First-principles data

[PET-OMAD-S (machine-learned potential)] InGa3Al2N6 (space group C222), -3% biaxial strain in the (001) plane, other dimensions held: energy relative to the unstrained cell = 27.33 meV/atom, mean in-plane stress, positive in tension = -13.32 GPa